Compound; Symmetry; Theory; Energy relative to the P63/mmc structure [meV/atom]
alpha-cristobalite GeO2; P41212; PBEsol; -156.9